Simulation summary

## CaPtGa(010) surface (space group Pnma, #62), thickness t = 8.8 Å
PBEsol results
density of states within about 0.2 eV of the Fermi level: 0.558 states/eV per atom

## δ-WN(11-20) surface, thickness t = 7.2 Å
PBE results
density of states within about 0.2 eV of the Fermi level: 0.643 states/eV per atom

## FeCo2Ni2(100) surface (space group C2/m, #12), thickness t = 10.6 Å
PBEsol results
density of states within about 0.2 eV of the Fermi level: 1.163 states/eV per atom
spin polarisation near the Fermi level: -71.69 %
largest spin moment on one atom: 2.634 μB

## A-type Ce2O3(0001) surface, thickness t = 5.9 Å
PBEsol results
remark: doubtful
density of states within about 0.2 eV of the Fermi level: 1.967 states/eV per atom

## AgAu2 (space group Immm, #71)
PBEsol results
density of states within about 0.2 eV of the Fermi level: 0.260 states/eV per atom
mean Fermi velocity: 12.17 10⁵ m/s

## SiC(10-10) surface (space group P63/mmc, #194), thickness t = 9.9 Å
PBE results
density of states within about 0.2 eV of the Fermi level: 0.404 states/eV per atom

## TaMo, slab model of the (010) surface, t_film ≈ 9 Å, surface ∥ parent {110}_cubic, outermost Ta → Ti
PBEsol results
density of states within about 0.2 eV of the Fermi level: 1.198 states/eV per atom

## delta′-Ti2N (space group I41/amd), (001) surface, 4.4 Å film
LDA results
density of states within about 0.2 eV of the Fermi level: 0.560 states/eV per atom

## Fe2SSe (space group P4mm), sheet, 3 layers
PBE results
remark: doubtful
density of states within about 0.2 eV of the Fermi level: 0.632 states/eV per atom

## CaSiGe(11-20) surface (space group R3m, #160), thickness t = 5.8 Å
PBEsol results
density of states within about 0.2 eV of the Fermi level: 0.734 states/eV per atom

## LiFe6Ge4(0001) surface (space group R-3m, #166), thickness t = 19.1 Å
LDA results
density of states within about 0.2 eV of the Fermi level: 0.783 states/eV per atom
spin polarisation near the Fermi level: -62.98 %
largest spin moment on one atom: 1.815 μB

## rock salt ZrN(110) surface, thickness t = 8.1 Å
LDA results
density of states within about 0.2 eV of the Fermi level: 0.533 states/eV per atom

## TiTaCN (space group R3m), (11-20) surface, 4.6 Å film
PBE results
density of states within about 0.2 eV of the Fermi level: 0.475 states/eV per atom

## TiPdSi2 (space group P21/m, #11)
MS2 results
density of states within about 0.2 eV of the Fermi level: 0.301 states/eV per atom

## PdNiGaAl(110) surface (space group P4mm, #99), thickness t = 8.3 Å
PBEsol results
density of states within about 0.2 eV of the Fermi level: 0.462 states/eV per atom

## YP(001) surface (space group Fm-3m, #225), thickness t = 8.4 Å
r2SCAN results
remark: doubtful
density of states within about 0.2 eV of the Fermi level: 0.032 states/eV per atom